Simulation summary

ordered Hf₀.₅Zr₀.₅O₂ [Pc], complex formed by a substitutional Ga impurity at the Hf site and a substitutional Ta impurity at the Hf site, polar orthorhombic phase, Hf and Zr in alternate (001) planes, charge +1, spin 1/2, about C1 symmetry, nucleus: Zr with 7 O at 2.01 to 2.35 Å, 2.35 Å from the atom with the most spin
functional: HSE06
remark: a lower, rearranged state exists
e²qQ/h (⁹¹Zr): -46.7 MHz
η_Q: 0.46
spin density integrated over the atom's Voronoi cell: -0.008 electrons
local s-channel spin population (PAW-sphere projection): -0.001 electrons
d-orbital spin population in the atom's PAW sphere: -0.006 electrons

monoclinic ZrO₂, complex formed by a substitutional F impurity at the O site and a substitutional F impurity at the O site, charge +1, spin 1/2, on the O site with 3 Zr at a mean 2.09 Å and the O site with 3 Zr at a mean 2.09 Å, about C1 symmetry, nucleus: Zr with 5 O at 2.11 to 2.20 Å and 2 F at 2.21 Å, with the most spin
functional: DD-PBE0 on HSE06 geometries
remark: not checked against measurements
e²qQ/h (⁹¹Zr): -36.8 MHz

monoclinic HfO2 [P21/c], Zr on Hf's site next to interstitial Cu, charge +2, spin 1/2, about C1 symmetry, nucleus: Zr with 7 O at 2.04 to 2.26 Å, part of the defect, 3.8 Å from the atom with the most spin
functional: PBEsol on HSE06 geometries
remark: not checked against measurements
e²qQ/h (⁹¹Zr): -24.0 MHz